We ran PBEsol on a film, in (11-20) orientation, of TlPb (~10 Å slab cut parallel to {110} of the cubic parent structure, with Sn occupying the outermost Pb sites) and found that its average DOS within approximately ±0.2 eV of the Fermi level is 0.441 states/eV per atom. When the cubic indium(110) surface (Fm-3m) (slab thickness = 10.1 Å) is calculated with PBE (remark: doubtful), the average DOS within approximately ±0.2 eV of the Fermi level is 0.522 states/eV per atom.